At the DD-PBE0 on HSE06 geometries level, interstitial Fe in alpha-Al2O3 in R-3c (charge +1, spin 3/2, about Ci symmetry, nucleus: Al with 6 O at 1.84 to 1.98 Å, 3.69 Å from the atom with the most spin, mean of 2 alike) shows a ²⁷Al C_Q of -2.72 MHz and a Voronoi spin population of the atom of 0.001 electrons.